gaseous LaI2(OH)⁻ (doublet, anion of: hydroxodiiodolanthanum) was studied in ωB97X-D3(BJ), where its La-I distance (center to ligand) equals 3.020 Å, its La-O distance equals 2.179 Å, its I-La-I angle equals 119 degrees, its smallest I-La-O angle equals 113 degrees and its largest I-La-O angle equals 114 degrees.